Computed values

* cubic potassium hexabromotellurate: DD-PBE0 calculated smallest valence-to-conduction band gap at the same k-point 3.696 eV